* silver: DFT (PBEsol) bulk modulus K 113 GPa [experiment: bulk modulus 100 GPa (fcc)]
* HfZrGeO6 [P3m1]: CHGNet 0.3.0 (machine-learned potential) bulk modulus K 243 GPa
* copper: DFT-LDA bulk modulus K 194 GPa [experiment: bulk modulus 140 GPa (fcc)]
* RhCo₄Al₇ [Pmmm]: SevenNet-l3i5 (machine-learned potential) bulk modulus K 136 GPa